| Compound | Symmetry | Method | Result |
|---|---|---|---|
| B2KO6RaY | R3m | r2SCAN shifted to the HSE06 gap | RI at 589 nm (polarization ⊥ c) 1.76; real part of the refractive index for E ∥ c at 589 nm 1.71 |
| La3P5Ti | P63/mcm | r2SCAN | Im ε_inter at ħω = 3 eV 11; Im ε_inter at ħω = 5 eV 11 |
| ordered Rb0.5Li0.5AgBr2 | I222 | r2SCAN+rVV10 | Li–Br nearest-neighbor distance 2.51 Å; Ag–Br nearest-neighbor distance 2.57 Å; Rb–Br nearest-neighbor distance 3.40 Å |
| In3Rh2Ti3 | P-62m | r2SCAN | n(Ti 3d) per atom summed over filled states 2.8; mean energy of the filled titanium 3d states measured from the Fermi level -2.09 eV; n(Rh 4d) per atom summed over filled states 8.3; mean energy of the filled rhodium 4d states measured from the Fermi level -3.25 eV; n(In 5s) per atom summed over filled states 1.1; mean energy of the filled indium 5s states measured from the Fermi level -6.33 eV |
| BiCaClO2 | P21/m | r2SCAN | Bi quadrupolar coupling constant C_Q (absolute value) 598 MHz; highest nuclear quadrupole resonance frequency of bismuth 98.6 MHz; V_zz(Cl) -0.88 ×10²¹ V/m²; η of the EFG at Cl 0.31; Cl quadrupolar coupling constant C_Q (absolute value) 1.74 MHz; highest nuclear quadrupole resonance frequency of chlorine 0.882 MHz |
| ThSiSe | I4/mmm | r2SCAN | maximum ρλ over the transport axes 580 ×10⁻¹⁶ Ω m² |
| Mg4Si2Sr | P42/mnm | r2SCAN | Sr 4d partial density of states at the Fermi level per eV per Sr atom 0.56; Si 3p partial density of states at the Fermi level per eV per Si atom 0.26 |
| BaMnO5Sr2 | I4/mcm | r2SCAN+U | electron DOS mass m_de 29 m_e; N_c at 300 K 3.9e+21 per cm³; splitting between the lowest CB and the next like-spin CB 0.00 eV; effective mass of holes 1.7 m_e; valence-band density-of-states effective mass 2.4 m_e; 300 K effective density of valence-band states N_V 9.1e+19 per cm³ |
| HgO2PbTl2 | P21/m | r2SCAN+rVV10 | m_h* (7° from c*) 0.55 m_e; effective mass of holes at 7° to the a-axis 1.1 m_e; m_h* (∥ b) 3.7 m_e |
| AgCu2Sc2 | P4/mbm | r2SCAN | reflectance at 450 nm 51 %; reflectance at 550 nm 41 %; reflectance at 633 nm 57 %; reflectance at 650 nm 60 % |
| CaNiMoO(PO4)2 | Pnma | r2SCAN+U | electron DOS mass m_de 7.7 m_e; N_c at 300 K 5.3e+20 per cm³; splitting between the lowest CB and the next like-spin CB 0.00 eV; opposite-spin CB edge relative to the overall CB minimum 1.10 eV; effective mass of holes 3.1 m_e; valence-band density-of-states effective mass 3.6 m_e |
| TiTa4Mo | C2/m | r2SCAN | elastic modulus c46 -6.1 GPa |